## a-SiBCN containing 8 at.% H (Si28B24N54C8H10 cell), reaction B-N + CH3OH → B-OCH3 + H-N of one molecule with one B-N bond, at one 1.45 Å bond picked for a low transition state, with the attacked B bonded to 3 N, and the leaving N to 1 H and 2 B at angles of 104° and 118° to the bond, at the transition state
r2SCAN+rVV10 results
remark: the glass is a bond-switching model; the attacked bond doesn't fully break
q_Bader(attacked B): 2.30 e
q_Bader(leaving N): -1.95 e
Bader charge of the oxygen from the molecule: -1.29 e
Bader charge q(H) of the transferred atom: 0.59 e

## amorphous sp²-bonded BN, reaction B-N + HCl → B-Cl + H-N of one molecule with one B-N bond, at one 1.44 Å bond picked as typical, with the attacked B bonded to 3 N, and the leaving N to 3 B at angles of 110° and 119° to the bond, before the molecule comes
r2SCAN+rVV10 results
remark: the glass is a bond-switching model
q_Bader(attacked B): 2.26 e
q_Bader(leaving N): -2.26 e

## borosilicate glass with a 4:15 molar ratio of boron to silicon (model composition Si30B8O72), reaction B-O + HCl → B-Cl + H-O of one molecule with one B-O bond, at the transition state for a representative 1.36 Å B–O bond, attacked B coordinated by 3 O, leaving O by 1 B and 1 Si at 143° to the bond
r2SCAN+rVV10 results
remark: the glass is a bond-switching model; the highest of 2 saddles
q_Bader(attacked B): 2.37 e
q_Bader(leaving O): -1.55 e
Bader charge of the chlorine from the molecule: -0.62 e
Bader charge q(H) of the transferred atom: 0.61 e